Task: estimate the r2SCAN result for a (112)-oriented surface of LaNiCuSi2 (No. 129) (top layer Ni, then Si).
Answer: shift of the outer Ni atoms toward the vacuum, relative to the slab midplane -0.46 Å

Task: estimate the r2SCAN result for a (001)-oriented surface of TaCoSi (No. 62) (top layer Co, then Si).
Answer: shift of the outer Co atoms toward the vacuum, relative to the slab midplane -0.23 Å

Task: estimate the r2SCAN result for a (101)-oriented surface of Sc2ZrZnN (No. 123) (top layer a half layer of ScZr, then ScZnN).
Answer: shift of the outer Zr atoms toward the vacuum, relative to the slab midplane -0.53 Å and shift of the outer Sc atoms toward the vacuum, relative to the slab midplane -0.44 Å

Q: What does r2SCAN give for a (110)-oriented surface of Sr3Fe2O8 (No. 12) (top layer a half layer of Sr, then Sr and O)?
A: The shift of the outer Sr atoms toward the vacuum, relative to the slab midplane is -0.53 Å.

Task: estimate the r2SCAN+U result for a (10-1)-oriented surface of MnF3 (No. 15) (top layer F, then MnF).
Answer: shift of the outer F atoms toward the vacuum, relative to the slab midplane 0.07 Å

Q: What does r2SCAN give for a (101)-oriented surface of TbRu2Ge2 (No. 139) (top layer Ge, then Ru)?
A: The shift of the outer Ge atoms toward the vacuum, relative to the slab midplane is 0.03 Å.

Task: estimate the r2SCAN result for a (100)-oriented surface of Sr2CaMoO6 (No. 59) (top layer a half layer of O, then O, Sr2CaMoO2, O and 2 O).
Answer: shift of the outer O atoms toward the vacuum, relative to the slab midplane -0.50 Å

Task: estimate the r2SCAN result for a (110)-oriented surface of Zr2Pd2Au (No. 63) (top layer Pd, then Zr).
Answer: shift of the outer Pd atoms toward the vacuum, relative to the slab midplane -0.22 Å